Simulation summary

r2SCAN run on TiFeP (space group Pnma), dilute Mn solute (remark: it replaces Fe) finished: heat of solution at saturation = -0.03 eV, change of volume = 1.2 Å³ per solute atom, solute moment = 2.4 μB